DFT (r2SCAN) predicts that Co3Ru (P-6m2) has a density of 9.97 g/cm³, an energy above competing phases of 150 meV/atom, a cohesive energy of 4.97 eV/atom and a states at Fermi level of 0.63 per eV per atom.